First-principles data

Task: estimate the r²SCAN+D3(BJ) result for Ta2 Te1 [P4/nmm].
Answer: length of lattice vector a 3.440 Å, lattice parameter c 10.83 Å, ρ_calc 12.68 g/cm^3 and mean NN distance 2.872 Å